First-principles data

crystal & symmetry & case & method & remark & result \\
\hline
CuSCN & P63mc & (10-10) surface, ending in CuSCN over CuSCN, from the bulk band edges & DFT-r2SCAN & - & electron affinity (EA) 2.7 eV \\
Mg$_2$CdZnO$_4$ & I$\bar{4}$2m, tetragonal & substitutional lithium impurity at the magnesium site & DFT-HSE06 & further charges may be stable & (+1/0) CTL above the VBM 0.46 eV; donor ionization energy (+1/0) 2.53 eV; acceptor ionization energy (0/−1) 0.67 eV; (0/−1) CTL below the CBM 2.32 eV \\
GaP & - & substitutional carbon impurity at the phosphorus site, in the growth that favours it most & r²SCAN with HSE06 band edges & - & formation energy at the VBM for charge state 0 2.30 eV; formation energy at the VBM for charge state -1 2.36 eV \\
Mo & - & dilute-limit Cu incorporation & DFT-r2SCAN & it replaces Mo & solution energy relative to the elemental solute 1.12 eV; heat of solution ΔH$_{sol}$ at the solubility limit 1.12 eV; relaxation volume ΔV$_{rel}$ -3.2 Å³ per solute atom; strongest impurity–vacancy binding energy (vacancy on a neighbouring site) 0.17 eV \\